Calculated properties

Within r2SCAN, Zr2Mn3Ir (P6_3/mmc) is found to have an average volume per atom of 16.4 Å^3/atom.